Calculated properties

RPBE on r2SCAN+rVV10 geometries predicts that one Pt atom on free-standing monolayer h-BN with a four-atom hole (one N and its three neighbours) whose 6 rim atoms are replaced by O (remark: not checked against measurements) has a barrier to pass through the sheet from where it lands of 1.17 eV.
r2SCAN-D4//ωB97X-D3(BJ) gives gaseous Ru(OMe) (name: methoxoruthenium) (remark: the doublet is spin-contaminated, so the true gap may differ much) an electronic energy of the doublet relative to the quartet of 0.54 eV.
HSE06 on r2SCAN geometries predicts that a Ga atom (bonded to 4 O at 1.82 to 1.86 Å) in amorphous InGaZnO$_4$ cooled from the melt at 3 K/ps (quenched structure 5, no defects) (remark: such values missed their lab check; a learned potential made the glass) has a quadrupole coupling C_Q of ⁷¹Ga of 5.9 MHz.
GGA-PBEsol predicts that monoclinic (P21/c) HfO2 with Sc on 6.25% of the cation sites and compensating vacancies on 1.56% of the O sites (clamped to the polar phase's (111) plane at -3% biaxial strain, in its own lowest orientation, one quasi-random Hf30Sc2O63 cell) (remark: not checked against measurements; the monoclinic phase is strongly distorted) has a mean static permittivity (at fixed strain) of 19.8, a static permittivity normal to the film (at fixed strain, with its long axis at about 55° to the film's normal, its twofold axis at about 55° to the film's normal and the normal within its acute angle) of 19.1, a mean optical permittivity of 4.92, a lowest principal static permittivity (at fixed strain) of 15.7, a middle principal static permittivity (at fixed strain) of 19.3 and a highest principal static permittivity (at fixed strain) of 24.4.
r2SCAN ΔSCF predicts that the nearest metal to an H on metal at an O vacancy holding one H (charge -1; with two electrons trapped on metals) in amorphous Ga2O3 (remark: not checked against measurements; a learned potential made the glass; without the cell's charged background, about 0.2 eV higher per unit of positive charge; some sites include a lasting rearrangement of the glass; most sites are probably less stable than at charge +1) has a core-level Ga 2p binding-energy shift (relative to its element's mean in the defect-free film, mean over 10 sites where that is Ga) of -0.08 eV, a core-level Ga 2p binding-energy shift (relative to its element's mean in the defect-free film, lowest of 10 sites where that is Ga) of -0.51 eV, a core-level Ga 2p binding-energy shift (relative to its element's mean in the defect-free film, highest of 10 sites where that is Ga) of 0.39 eV, a core-level Ga 2p binding-energy shift (relative to its element's mean in the defect-free film, mean over the 3 sites where it's bonded to 3 O and 1 H) of -0.08 eV and a core-level Ga 2p binding-energy shift (relative to its element's mean in the defect-free film, mean over the 7 sites where it's bonded to 4 O and 1 H) of -0.07 eV.
G₀W₀@r2SCAN + r2SCAN relaxation energies predicts that Si on Hf's site in monoclinic HfO2 (space group P21/c) (remark: the host's gap may be too narrow; not converged with the cell's size; not checked against measurements) has a transition level above valence band (-1/-2) of 5.13 eV.
HSE predicts that Zn_Mo in free-standing monolayer 2H-MoS$_2$ (remark: such sites, shapes and spins missed their lab check) has a net spin moment (charge +1) of 1 μB, a distance from the Zn atom to its nearest neighbour, S (charge +1) of 2.50 Å, a Bader charge of the Zn atom (charge +1) of 0.97 e, a distance from the Zn atom to its nearest neighbour, S (charge 0) of 2.48 Å, a Bader charge of the Zn atom (charge 0) of 0.98 e and a distance from the Zn atom to its nearest neighbour, S (charge -1) of 2.49 Å.
rev-vdW-DF2//r2SCAN+rVV10 gives the reaction Ta(NtBu)(NMe2)3 → Ta(NMe2)3* + NtBu* (Ta(NtBu)(NMe2)3 = (tert-butylimido)tris(dimethylamido)tantalum) on pristine Ru(0001) (supercell area of 1.01 nm²) (remark: not checked against measurements) a reaction energy (from the separated reactants to the adsorbed products) of -3.16 eV.
BEEF-vdW on rev-vdW-DF2 geometries gives an ordered monolayer of the phosphonic acid C18H39O3P (R-PO(OH)2 → RPO3* + H2, R = octadecyl) on clean tungsten (110) surface (coverage 4.72 molecules nm⁻², 1 per surface cell) (remark: not checked against measurements) a reaction energy per molecule (from the uncoated surface and the gas, negative if favourable) of -4.17 eV and a work function of the uncoated surface of 5.07 eV.
scalar-relativistic CCSD(T) predicts that an isolated neutral Rh–Pb atom pair (for the lowest-energy unrestricted determinant found) (remark: unlike r2SCAN's) has a net number of unpaired spins (1.3 Å apart) of 1.
rev-vdW-DF2 gives NH$_2$ adsorbed on a (111) rhodium surface already carrying 1.3 acetylacetonate groups per square nanometer (1.57 nm² cell, acac: acetylacetonate) (remark: this method missed its lab check on clean surfaces; the clean surface's cell may differ in width) a change in adsorption energy from the clean surface (positive if weaker) of -0.02 eV.
HSE06 ΔSCF on r2SCAN+rVV10 geometries predicts that a surface Mg atom (bonded to 5 O, and to O of the adsorbate; 0.1 Å above the adsorbate-free surface's top heavy atom; one of 2 alike) beside adsorbed atomic O on clean MgO(100) (adsorbed at an areal density of 0.71/nm²) (remark: its calibration, in a metal, may not carry over) has a core-level Mg 2p3/2 binding energy (from the vacuum level of the adsorbate-free surface, calibrated to one measured line) of 54.04 eV.
ωB97M-V/C-PCM//B3LYP-D4 predicts that the aqueous cleavage of the Sn-O bond of Sn(OH)3-OGa(OH)2(H2O) (a cluster model of an oxide of In, Ga, Zn or Sn, such as IGZO or ITO) by HCl (route starting with metal binding of the new group, in 1 M pre-associated etchant with 3 extra explicit solvent waters) (remark: this method missed its lab check; includes the metal's uptake of water; the metal may hold too few waters; forms with a further bridge, which can be much lower, were left out) has a Gibbs energy of the reactant complex relative to the separated reactants (25 °C) of -98.9 kJ/mol, a Gibbs energy of the first transition state relative to the separated reactants (Sn-Cl forms, 25 °C) of -60.2 kJ/mol, a Gibbs energy of the first intermediate relative to the separated reactants (with the bond whole and a new group other than water on the metal, 25 °C) of -93.5 kJ/mol, a Gibbs energy of the second transition state relative to the separated reactants (2 H transfers, 25 °C) of -82.0 kJ/mol, a Gibbs energy of the second intermediate relative to the separated reactants (with the bond whole and a new group other than water on the metal, 25 °C) of -125.6 kJ/mol and a Gibbs energy of the third transition state relative to the separated reactants (Sn-O breaks, 25 °C) of -66.8 kJ/mol.
ωB97M-V//ωB97X-D3(BJ) gives gaseous La(SiH3)3 (name: tris(silyl)lanthanum) a La 5d share of the extra electron's orbital in the relaxed anion of 67 %, a La 6s share of the extra electron's orbital in the relaxed anion of 24 %, a share of the extra electron's orbital in the relaxed anion that lies outside the free atoms' occupied shells of 6 % and a root-mean-square radius of the extra electron's orbital in the relaxed anion of 2.2 Å.
r2SCAN+rVV10 predicts that Zn and Si co-doped wurtzite Al$_{0.75}$Sc$_{0.25}$N (8.33% and 8.33% of cation sites, respectively) (zero stress, one Al$_{28}$Sc$_{12}$Si$_4$Zn$_4$N$_{48}$ special quasirandom structure (SQS)) has a static permittivity perpendicular to c (at fixed strain) of 9.52 and a static permittivity along c (at fixed strain) of 12.70.
r²SCAN gives fcc Cu Σ9 (221)[1-10] symmetrical tilt grain boundary with Pd impurity (segregation site: most open Cu, boundary area per solute atom = 0.77 nm²) (remark: this method missed its lab check) a segregation energy from a substitutional site in bulk Cu (negative if bound) of -0.07 eV.
rev-vdW-DF2//r2SCAN+rVV10 predicts that MoCl5 adsorbed on a full inhibitor layer of butanethiol (bound by BuSH → C4H9S* + ½ H2; 5.6 per nm²) on clean TiN(100) (supercell area of 1.78 nm²) (remark: not checked against measurements; the adsorbed precursor is ionized, so this holds only at about one per cell; the reference layer relaxed to a lower form) has a molecular adsorption energy (negative if bound) of -0.77 eV.
harmonic transition-state theory on rev-vdW-DF2 gives the reaction Al(hfac)I2* → AlI2* + hfac* on Al-terminated θ-CuAl2(001) (hfac: hexafluoroacetylacetonate) (remark: this method missed its lab check on barriers; the surface itself rearranges) a log10 of the backward rate constant in s⁻¹ (300 °C, per site at unit coverages) of 5.2.
HSE predicts that Be on C's site in C (space group Fd-3m) (net spin 3 μB at charge +1 and 2 μB at charge 0) (remark: the spin is unsure; such values missed their lab check) has a relaxation energy (charge +1, from the geometry of charge 0) of 0.24 eV, a Huang Rhys factor (charge +1, from the geometry of charge 0) of 2.3, an effective phonon energy (charge +1, along the +1/0 configuration coordinate) of 103 meV, a relaxation energy (charge 0, from the geometry of charge +1) of 0.28 eV, a Huang Rhys factor (charge 0, from the geometry of charge +1) of 2.3 and an effective phonon energy (charge 0, along the +1/0 configuration coordinate) of 125 meV.
harmonic transition-state theory on RPBE//rev-vdW-DF2 predicts that the surface reaction MoOF_ads → MoF_ads + O_ads on Mo(110) with 6.2 × 10¹⁴ cm⁻² of preadsorbed O (A = 1.12 nm²) (remark: the layer rearranges into a higher form than its reference, and a lower one may exist; may be too fast, as any rise to the separated fragments isn't counted) has a log10 of the forward rate constant in s⁻¹ (200 °C) of 5.2, a log10 of the forward rate constant in s⁻¹ (300 °C) of 6.5 and a log10 of the forward rate constant in s⁻¹ (400 °C) of 7.5.
r2SCAN-D4//PBE0-D3(BJ) gives the gas-phase reaction Pt(vtms)(CO)3 → Pt(vtms)(CO)2 + CO (vtms: vinyltrimethylsilane) (remark: not checked against measurements) a bond dissociation enthalpy at 298 K of 31.4 kJ/mol.
RPBE on rescaled r2SCAN geometries predicts that one oxygen atom introduced into the amorphous TiSi structure (mean of the supercells, without zero-point correction) (remark: not checked against measurements; for H in metallic glasses such barriers are mostly above the measured ones; a learned potential made the glass) has an activation energy of permeation (per atom, from triplet O2 gas) of -1.52 eV.
HSE06-D3//r2SCAN+rVV10 predicts that Mo(NMe2)4 adsorbed on Si(100)-(2×1), with one OH and one H on each dimer, and every OH on the same side of the row (coverage 0.85 per nm², intact) (remark: not checked against measurements; the gap nearly closes, so it's sensitive to the cell and method) has an adsorption energy (negative if bound) of -0.95 eV.
detailed balance with unit sticking on r2SCAN+rVV10//rev-vdW-DF2 predicts that Ni(CH2CHCH2)Cp adsorbed on Ni/Si-terminated NiSi(111) (remark: the same calculation in rev-vdW-DF2 missed its lab check on binding energies) has a log10 of the desorption rate constant in s⁻¹ (200 °C) of -3.7, a log10 of the desorption rate constant in s⁻¹ (300 °C) of 0.1 and a log10 of the desorption rate constant in s⁻¹ (400 °C) of 2.8.
CCSD(T)//ωB97X-D3(BJ) gives the gas-phase addition WOCl4 + SiH4 → WH(SiH3O)Cl4 (remark: not checked against measurements) a reaction enthalpy at 298 K of 16.6 kJ/mol.
GGA-PBEsol predicts that the antipolar Pbca phase of ZrO$_2$ with Mg substituted on 3.12% of the cation sites and 1.56% of the O sites vacant for charge compensation (ε$_{xx}$ = ε$_{yy}$ = +1% referred to the polar phase's (111) plane, this phase's own lowest-energy orientation, one SQS realization, Zr$_{31}$MgO$_{63}$) (remark: not checked against measurements) has a shortest edge of the pseudocubic cell of 5.054 Å, a middle edge of the pseudocubic cell of 5.097 Å and a longest edge of the pseudocubic cell of 5.273 Å.
ωB97X-D3(BJ) gives the gas-phase reaction HfI4 + C6H5OH → Hf(OC6H5)I3 + HI (second reactant: a molecular model of a phenolic hydroxyl; surface modeled: an oxidised carbon mask, or a resist) an activation entropy at 298 K and 1 bar (from separated reactants, singlet path) of -154.3 J/(mol K) and a zero-point contribution to the activation enthalpy (from separated reactants, singlet path) of -15.8 kJ/mol.
GGA-PBEsol gives the band of the antisymmetric C-H stretch of CH3 bonded to Si (6 modes per cell) at the reacting site after the step O-H* + SiMe3(NMe2) → O-SiMe3* + HNMe2 on α-Al$_2$O$_3$(0001) (hydroxylated, bridging OH: 15.3 nm⁻²) (simulation cell of 1.4 nm²) (remark: such values missed their lab check in r2SCAN+rVV10; the product may have lower forms) a harmonic wavenumber (intensity-weighted mean) of 3028 cm-1.
binary-encounter-Bethe (BEB) theory on Hartree-Fock orbitals with an ωB97M-V threshold predicts that gaseous Ga(NH3) (name: amminegallium) (remark: not checked against measurements) has an electron-impact ionization rate coefficient (Maxwellian electrons, kT = 2 eV) of 4e-15 m³/s, an electron-impact ionization rate coefficient (Maxwellian electrons, kT = 3 eV) of 1.2e-14 m³/s, an electron-impact ionization rate coefficient (Maxwellian electrons, kT = 5 eV) of 3.6e-14 m³/s and an electron-impact ionization rate coefficient (Maxwellian electrons, kT = 10 eV) of 9.8e-14 m³/s.
DFT-LDA gives dual cation-doped m-ZrO$_2$ (P21/c) with Y on 3.12% and Sc on 3.12% of cation sites and charge-compensating vacancies on 1.56% of O sites (zero stress, one Zr$_{30}$YScO$_{63}$ special quasirandom structure (SQS)) (remark: not checked against measurements) a mean optical permittivity of 5.22.
HSE06 on r2SCAN+rVV10 geometries predicts that rock salt Al0.67Sc0.33N with Hf on 18.8% of the cation sites and compensating vacancies on 6.25% of the cation sites (stress-free, one quasi-random Al20Sc16Hf9N48 cell) (remark: not checked against measurements) has a highest filled level relative to the wurtzite phase's (aligned at the anions) of 0.03 eV and a lowest empty level relative to the wurtzite phase's (aligned at the anions) of -1.33 eV.
r2SCAN+rVV10 predicts that a free-standing (110) film of 8 cation layers cut from monoclinic (P21/c) ZrO2 (with 3 HF taken up on each face per 39 Å² cell) (remark: not checked against measurements) has a mean cation Bader charge in cation layer 1 (counted from the surface, mean of both faces) of 2.72 e, a mean cation Bader charge in cation layer 2 (counted from the surface, mean of both faces) of 2.69 e, a mean cation Bader charge in cation layer 3 (counted from the surface, mean of both faces) of 2.68 e and a mean cation Bader charge in cation layer 4 (counted from the surface, mean of both faces) of 2.68 e.